{"compound": "CsPbCu4Br7", "space_group": "F-43m", "method": "r2SCAN+rVV10", "atomic volume [Å³ per atom]": 28.9}